Task: estimate the rev-vdW-DF2 result for Ir(hfac)(CO) adsorbed on Ir(211) (hfac: hexafluoroacetylacetonate).
Answer: shortest bond from adsorbate Ir to surface Ir 2.61 Å, minimum adsorbate–surface O–Ir distance 1.98 Å, minimum adsorbate–surface C–Ir distance 2.14 Å, Ir–C bond length in the adsorbate 1.88 Å, longest carbon-oxygen bond length in the adsorbate 1.38 Å and longest carbon-carbon bond length in the adsorbate 1.56 Å